Calculated properties

rev-vdW-DF2 predicts that the band of the antisymmetric Ga-C stretch of CH3 bonded to Ga (one mode per cell) at the reacting site after the step O-SiMe3* + GaMe3 → O-GaMe2* + SiMe4 (earlier: SiMe3(NMe2) binds at O-H and loses NMe2 as HNMe2) on SiO2(101) (α-cristobalite, 4.9 single silanols/nm²) (computational cell 1.6 nm² in area) (remark: the product may have lower forms) has a d_avg of the bonds involved in the stretching mode of 1.956 Å.